First-principles data

r²SCAN+rVV10 gives the etch step XeF2(g) → 2 F (each on 1 Ta) + Xe (near the surface, with no covalent bond to it) (XeF2 breaking its Xe-F bond) on bare cubic TaN(100), distorted (cell area 1.54 nm²) (remark: its electronic state is in doubt; the ideal slab's distortion is peculiar to this cell) a zero-point correction to the reaction energy (from the separated reactants to the product) of 0.04 eV. r²SCAN ΔSCF gives a W atom (bonded to 2 O at 2.08 to 2.11 Å and 8 W at 2.74 to 3.40 Å; 2.4 Å from the defect's centre; in the electrode's outer plane that the polarization points towards) at an O vacancy (2.1 Å into the orthorhombic Hf0.5Zr0.5O2 from the electrode's outer plane that the polarization points towards) in a stack of orthorhombic Hf0.5Zr0.5O2 capacitor with W(001) electrodes and 6.0 excess oxygen atoms per nm² (remark: atoms' shifts narrowly missed their lab check; one small model of the interface; the stack has a lower, rebuilt form) a core-level W 4f binding-energy shift (relative to the same atom without the defect) of -0.17 eV. harmonic transition-state theory on optB88-vdW//rev-vdW-DF2 gives the step with initial state CH* and final state C* + H* on Ir (100) (remark: the same calculation in rev-vdW-DF2 missed its lab check on barriers) a log10 of the forward rate constant in s⁻¹ (200 °C) of 2.9, a log10 of the forward rate constant in s⁻¹ (300 °C) of 4.8, a log10 of the forward rate constant in s⁻¹ (400 °C) of 6.1 and a log10 of the backward rate constant in s⁻¹ (300 °C, per site at unit coverages) of 4.9. HSE gives an Al atom occupying a Si lattice site in zircon (ZrSiO4) (charge 0, spin 1/2, about Cs symmetry, nucleus: Al with 4 O at 1.70 to 1.82 Å, part of the defect, 1.82 Å from the atom with the most spin) (remark: a lower, rearranged state exists; the isotropic part lacks core polarization) an isotropic ²⁷Al hyperfine coupling a of -21.8 MHz and an axial ²⁷Al hyperfine coupling b (A∥ = a + 2b) of 1.45 MHz.